Within r2SCAN, Al2 Cu4 Mg1 V1 (P4/mmm, no. 123) is found to have an absolute value of the nuclear quadrupole coupling constant of vanadium of 1.07 MHz, a V NQR frequency ν_NQR (highest line) of 0.220 MHz, an electric field gradient Vzz at Cu of -1.70 ×10²¹ V/m², a Cu-site field-gradient asymmetry parameter of 0.26, an absolute value of the nuclear quadrupole coupling constant of copper of 9.03 MHz and a Cu NQR frequency ν_NQR (highest line) of 4.56 MHz.
AlH5C6OCl2 (P-1, no. 2) was studied in r2SCAN+rVV10, where its absolute value of the nuclear quadrupole coupling constant of oxygen equals 8.06 MHz and its O NQR frequency ν_NQR (highest line) equals 2.29 MHz.
Within r2SCAN, Ni1 Ru1 Si1 (Pnma, no. 62) is found to have an absolute value of the nuclear quadrupole coupling constant of ruthenium of 40.6 MHz, a Ru NQR frequency ν_NQR (highest line) of 11.2 MHz, an electric field gradient Vzz at Si of -0.96 ×10²¹ V/m² and a Si-site field-gradient asymmetry parameter of 0.93.
Within r2SCAN, Cu1 O3 Pb1 Y1 (Cmcm, no. 63) is found to have an absolute value of the nuclear quadrupole coupling constant of copper of 57.5 MHz and a Cu NQR frequency ν_NQR (highest line) of 28.8 MHz.